DFT results

breithauptite (NiSb) [P6₃/mmc], (112̄0) surface, d_slab = 7.8 Å / DFT (PBEsol) / work function: 4.75 eV
PtCu4 [Immm], (001) surface, 13.2 Å film / DFT (PBE) / work function: 4.30 eV
Cu₂Ni, (010)-oriented film, thickness of about 7 Å, with substitution of the outermost Cu by Au / DFT (PBEsol) / work function: 5.39 eV
Zr₂TeSSe₂, 2D sheet / DFT (PBE) (remark: doubtful) / work function: 5.02 eV
NiAs-type PtSb [P6₃/mmc], (101̄0) surface, d_slab = 11.0 Å / DFT (PBE) / work function: 4.48 eV
NiCo₂Fe₃ [Cmmm], (100) surface, d_slab = 5.8 Å / DFT (PBE) / work function: 4.76 eV
Ag₃Ti [Pm3̄m], (111) surface, d_slab = 9.4 Å / DFT-LDA / work function: 4.41 eV
CoSc₃C₄ [Immm], (100) surface, d_slab = 6.8 Å / DFT (PBEsol) / work function: 3.62 eV
TaHfS₂Se₂ [P2/m], 2D sheet, layer count 1 / DFT-LDA / work function: 5.23 eV
In, (111)-oriented film, slab thickness of about 10 Å / PBEsol+D3 / work function: 3.87 eV
MoSeTe [P6₃mc], 2D sheet, 4 layers thick / LDA+SOC (remark: doubtful) / work function: 3.75 eV
Hf2CH [R-3m], (11-20) surface, 8.2 Å film / DFT (PBEsol) / work function: 3.42 eV
AgCa [Cmcm], (100) surface, d_slab = 6.1 Å / DFT-LDA / work function: 2.70 eV
C49 TiSi2 [Cmcm], (001) surface, 7.1 Å film / r2SCAN meta-GGA / work function: 4.51 eV [experiment: TiSi2 (Fddd): work function 4 eV]
hexagonal close-packed Pd, (0001) surface, d_slab = 18.5 Å / DFT (PBEsol) / work function: 5.44 eV [experiment: Pd (fcc, Fm-3m): work function 5.12 eV]
WTa [Cmmm], (010) surface, d_slab = 11.5 Å / DFT (PBE) / work function: 4.76 eV
TiTa [Cmmm], (010) surface, 11.5 Å film / DFT (PBEsol) / work function: 4.66 eV
MoSTe [R3m], 2D sheet, 5 layers thick / PBE+D3(BJ) (remark: doubtful) / work function: 3.34 eV
CuSe₂ [Pnnm], (010) surface, d_slab = 9.2 Å / DFT (PBEsol) / work function: 5.12 eV
Al₆Co₂CuIr₃ [P3̄m1], (101̄0) surface, d_slab = 10.9 Å / DFT (PBE) / work function: 4.54 eV
PdSi [P4/nmm], (100) surface, d_slab = 13.6 Å / DFT-LDA / work function: 4.98 eV
IrRu [P4/mmm], (110) surface, d_slab = 3.8 Å / DFT-LDA / work function: 5.62 eV
LaSbTe [P4/nmm], (100) surface, 6.5 Å film / r2SCAN meta-GGA / work function: 4.36 eV
PdNi2 [Immm], (010) surface, 7.0 Å film / DFT (PBEsol) / work function: 5.03 eV
Fe₂AsCl [P4mm], 2D sheet, layer count 1 / DFT-LDA (remark: doubtful) / work function: 5.43 eV
BiSbTe₃, neutral Sb antisite on the Te site (SbTe) (next to 4 Bi and 2 Sb) in a sheet, 20-atom simulation cell / SCAN / work function: 5.11 eV
AuGaAl, (110) film, about 11 Å thick, with Sn for the outermost Al / r2SCAN+rVV10 / work function: 4.44 eV
W₂VN₃ [Amm2], (010) surface, d_slab = 4.3 Å / r2SCAN+SOC / work function: 4.28 eV
Ti₂Hf₂CN₃ [R3̄m], (112̄0) surface, d_slab = 4.7 Å / DFT (PBE) / work function: 3.49 eV
ZrSiTe [P4/nmm], 2D sheet, 2 layers thick / rev-vdW-DF2 (remark: doubtful) / work function: 4.93 eV
CoSe [P6₃/mmc], (101̄0) surface, d_slab = 9.2 Å / DFT (PBEsol) / work function: 4.97 eV
MoSi₂, (100)-oriented film, slab thickness of about 8 Å / DFT (PBEsol) / work function: 4.86 eV